[r²SCAN] anti-B-sesquioxide-type Mg3N2: conduction-band effective mass = 0.21 m0
[r2SCAN+U] MnAmTeO6 (C2/c): conduction-band effective mass = 6.40 m0
[r2SCAN+rVV10] Sr6SeS5 (C2/m, no. 12): conduction-band effective mass = 0.41 m0
[r2SCAN+rVV10] CsCdAsCl6 (P312): conduction-band effective mass = 2.20 m0